Simulation summary

Task: estimate the r²SCAN result for Pd5Au2Hg2Sb [Cmmm].
Answer: bulk modulus 132 GPa

Q: What does r2SCAN+rVV10 give for K₆Ga₁₃Ge₁₃As₈ [F4̄3m, cubic]?
A: The formation energy is -0.3 eV/atom.

Task: estimate the r2SCAN+rVV10 result for Hg₅Se₄S [R3m, rhombohedral].
Answer: theoretical band gap 0.0 eV

In the lab, V3O7 (C2/c) shows a formation enthalpy of -2327.9 kJ/mol, or -2.4127 eV/atom (298 K).
Task: estimate the r²SCAN result for V3O7 [Pmmn].
Answer: formation energy -2.5 eV/atom

Q: What does r²SCAN give for ScAl₃N₄ [I4̄2m, tetragonal]?
A: The volume is 11 Å³/atom.

Task: estimate the the study of doping limits (r2SCAN, against HSE06's band edges) result for anatase-type SnO₂.
Answer: p-type doping limit above the valence-band top 1.21 eV and n-type doping limit below the conduction-band bottom -2.14 eV

Task: estimate the r²SCAN result for a (110) slab of GaAlSb₂ [I4̄2d, tetragonal].
Answer: surface energy 0.6 J/m2

Q: What does r2SCAN+rVV10 give for Mg₂Cd₅Zn₂S₉ [C2, monoclinic]?
A: The density is 4.12 g/cm³, the energy above competing phases is 20 meV/atom and the cohesive energy is 3.31 eV/atom.